[BEEF-vdW on rescaled rev-vdW-DF2 geometries] Ga in place of one Sc atom 2.6 Å below the Sc-terminated ScSi(010) surface, axes c < a < b (remark: the same calculation in rev-vdW-DF2 missed its lab check on pure metals; run without spin, though it may be magnetic; reference state: run without spin, though it may be magnetic): segregation energy E_seg with respect to the same type of site at a depth of 4.8 Å (negative if this site is favoured) = -0.05 eV
[LAK on r2SCAN geometries] amorphous multicomponent oxide with In, Ga and Zn cations in a mole ratio of 1:2:1, O atom (bonded to 2 In, 1 Ga and 1 Zn; 3.44 Å from the defect) at interstitial H (charge +1; as a hydroxyl; nearest metals Zn at 2.3 Å, In at 2.4 Å, Ga at 2.6 Å, In at 2.6 Å and Ga at 2.8 Å) (remark: such values missed their lab check; a learned potential made the glass): C_Q(¹⁷O) = 1.18 MHz
[r²SCAN] Cl substituting for Co at the coincidence interface of B20 CoSi(001) with Ru(0001), one solute atom per 0.96 nm², matched at 5:15 surface cells, rotated by 11.6°, Ru strained by 2.5% and -1.4% (remark: not checked against measurements; an idealized interface, with no sites tried inside the Ru; r2SCAN probably overstates its magnetism; may not be fully relaxed; the host has moments that may be an artifact; the interface was relaxed in a higher electronic state; the conductor would break within itself first): surface segregation energy of the solute from a substitutional site in bulk CoSi to the Ru fracture surface, negative when segregation is favorable = -8.10 eV
[HSE] an As vacancy near the interface of HfO2 on Ga-terminated GaAs(001), 1.8 Å into the GaAs from interface 1, the upper cation-terminated (001) face of GaAs against HfO2, at a site bonded to 4 Ga (remark: one site in one model; a metastable level; the defect moves or rebonds away from this site; includes a wider rearrangement of the stack; not converged with the cell's size; this method missed its lab check): ε(-2/-3) − E_VBM, GaAs = 0.52 eV, (-2/-3) charge transition level below the CBM of GaAs = 0.72 eV, ε(-2/-3) − E_VBM, a-HfO2 = 2.70 eV, trap depth below the conduction band of amorphous HfO2, -2/-3 transition = 2.86 eV
[r2SCAN+rVV10 on rescaled rev-vdW-DF2 geometries] subsurface interstitial B under the Si-terminated MnP-type RhSi(011) surface, axis order b < a < c, 1.3 nm⁻² of B, most stable site (depth 2.15–4.3 Å) (remark: the same calculation in rev-vdW-DF2 missed its lab check on pure metals): ΔE_abs for BH3(g) → B(abs) + 3/2 H2(g) (negative if exothermic) = 0.26 eV, energy relative to the B adatom = 0.27 eV
[r2SCAN+rVV10 on rescaled rev-vdW-DF2 geometries] inward hopping of C atoms at the RhAl(110) surface with Al/Rh termination, C areal density 1.3 nm⁻², from the energetically preferred site in the top 2.15 Å to that 2.15–4.3 Å below the surface (remark: not checked against measurements; not the effective barrier, as the route passes a lower minimum that would trap the atom): saddle-point energy relative to the initial site, ZPE not included = 1.90 eV
[PBEsol at r2SCAN's lattice] 4H-SiC, O–B defect pair (O_i–B_Si), 4H polytype, charge -1, Cs symmetry, local vibrational mode: the highest of 5, shared by the defect's O and B: harmonic frequency ω = 1213 cm-1
[rev-vdW-DF2] reaction NiI* → Ni* + I* on Ni/Si-terminated NiSi(010) (axes b < a < c) (remark: this method missed its lab check): activation energy from the adsorbed reactant = 0.29 eV
[HSE06 on r2SCAN+rVV10 geometries] free-standing α-PbO2-type (Pbcn) GeO2(100) slab with 2 cation layers, Miller indices referred to a 4.3 × 5.3 × 4.8 Å cell, clean surface (remark: not checked against measurements): parent-crystal energy referenced to the bulk P42/mnm rutile phase = 114.9 meV per cation
[r2SCAN+rVV10//rev-vdW-DF2] SiH3CH3 adsorbed on Si-terminated CoSi2(111) precovered with 3.6 CO per nm², 1.12 nm² cell (remark: the same calculation in rev-vdW-DF2 missed its lab check on clean surfaces): adsorption energy E_ads (negative = bound) = -0.36 eV, ΔΔE_ads vs. clean surface (positive = weaker binding) = -0.08 eV
[r²SCAN] zircon (ZrSiO4), migration of the F_O–V_O pair, path: the lowest for long-range travel, charge +1 (remark: a rival form or path lies close; not checked against measurements): lowest principal value of the migration dipole tensor, P_saddle − ⟨P_ground⟩ with the ground state averaged over its orientations (positive when it dilates the lattice) = -4.8 eV, ΔP2 (ΔP1 ≤ ΔP2 ≤ ΔP3), principal values of the saddle-point elastic dipole minus the orientation-averaged ground-state dipole, positive = expansive = 0.8 eV, ΔP_max, largest principal elastic dipole of the transition state after subtracting the orientation-averaged ground-state dipole (positive for dilatation of the crystal) = 9.6 eV
[HSE] monoclinic ZrO2, vacancy–Ga defect pair (V_O–Ga_Zr), charge -2, spin 1/2, on the O site with 3 Zr at a mean 2.09 Å, about C1 symmetry, nucleus: Zr with 7 O at 2.09 to 2.27 Å, 3.36 Å from the atom with the most spin (remark: not checked against measurements): ⁹¹Zr quadrupole coupling constant CQ = -21.4 MHz, asymmetry of the EFG tensor = 0.09
[r²SCAN] an As vacancy near the interface of Al2O3 on As-terminated GaAs(001), 6.5 Å into the GaAs from interface 1, the upper As-terminated (001) face of GaAs against Al2O3, at a site bonded to 4 Ga, Fermi level at the VBM of GaAs, against grey As (remark: one site in one model; the defect moves or rebonds away from this site; not converged with the cell's size; not checked against measurements): formation energy (q = -2) = 4.69 eV, formation energy (q = -3) = 5.04 eV
[PBEsol ΔSCF on r2SCAN+rVV10 geometries] hydroxylated monoclinic HfO2(001), with 7.6 bridging OH per nm², Mo atom (bonded to 2 O and 2 Cl, and to O of the surface) of intact adsorbed MoO2Cl2, coverage 0.95 per nm² (remark: its lab check passed, but had no case like this; its calibration, in a metal, may not carry over; less sure, as electrons probably drifted into a level that the hole pulls down; functionals disagree widely; less sure for a transition metal in a compound): Mo 3d5/2 BE (vs. E_vac of the adsorbate-free surface, one-point calibration to experiment) = 237.37 eV
[r²SCAN] an O vacancy with added F near the interface of amorphous Al2O3 on amorphous SiO2, 2.6 Å into the amorphous Al2O3 from interface 1 (remark: one site in one model; not checked against measurements): F binding energy at fixed charge state q = +1 (free-atom reference, positive = bound) = 6.85 eV, F binding energy at fixed charge state q = 0 (free-atom reference, positive = bound) = 5.87 eV, F binding energy with EF at midgap of a-Al2O3 (free-atom reference, positive = bound) = 6.85 eV
[r2SCAN-D4//ωB97X-D3(BJ)] gas-phase ion-pair formation e⁻ + SeCl(OtBu) → Se(OtBu)⁺ + Cl⁻ + e⁻ (remark: not checked against measurements): thermodynamic energy threshold E_thr at 0 K = 7.17 eV